Computed values

1. Sc7Pd2Se2 (space group Imm2), (011) surface, ending in Sc over Sc and Se: DFT (r2SCAN) avg. surface energy γ$_{s}$ 0.95 J m-2, mean surface stress (f$_{xx}$ + f$_{yy}$)/2 (tension positive) 1.2 N/m
2. Sr$_{2}$V$_{2}$O$_{7}$ (distrontium divanadate) (space group C2/m), substitutional F on the O site, most favourable growth environment for this defect, position 4i, (x, y, z) = (0.37, 0, 0.71): r2SCAN with HSE06 band edges energy of formation for net charge +1 with the electron chemical potential at the VBM -1.39 eV, energy of formation for net charge 0 with the electron chemical potential at the VBM 1.71 eV
3. zinc blende gallium monophosphide, vacancy–O defect pair (V$_{\mathrm{P}}$–O$_{\mathrm{P}}$): hybrid DFT (HSE06) (remark: O_P–v_P(-2) can rearrange into a lower defect; O_P–v_P can rearrange into a lower defect; v_P(-3) can rearrange into a lower defect; v_P can rearrange into a lower defect; a lower state of v_P(-3) may be missing) binding energy E$_{b}$ (positive = bound) for E$_{F}$ at the CBM 0.34 eV
4. kotulskite (PdTe) (space group P63/mmc), neutral Pd vacancy, Pd-rich: DFT (r2SCAN) formation energy without structural relaxation 0.53 eV, net moment change 0.0 μB
5. β-GaS (space group P63/mmc), (0001) surface, ending in S over Ga: r2SCAN+rVV10 cleavage energy per unit area 16.3 meV Å⁻², isotropic surface stress f (tensile positive) 0.0 N/m
6. chalcopyrite cadmium germanium diphosphide: DFT (r2SCAN) hull distance 0.0 meV per atom, crystal binding energy relative to isolated atoms 3.10 eV atom⁻¹, density 4.56 g/cm^3 [experiment: density = 4.48 g/cm³ (chalcopyrite)]
7. orthorhombic magnesium germanium nitride (space group Pna2$_{1}$), neutral N-site vacancy, Wyckoff position 4a at (0.1, 0.14, 0.41), N-rich limit: DFT (r2SCAN) formation energy without structural relaxation 3.79 eV, net moment change 1 μB
8. BaB$_{2}$Se$_{4}$ (space group Cccm), B-site vacancy: r2SCAN+rVV10 with HSE06 band edges (2+/+) charge transition level above the VBM 0.17 eV, (2+/+) charge transition level below the CBM 2.37 eV, (+/0) charge transition level above the VBM 0.79 eV, donor ionization energy (+/0) 1.75 eV, acceptor ionization energy (0/-) 1.07 eV, (0/-) charge transition level below the CBM 1.47 eV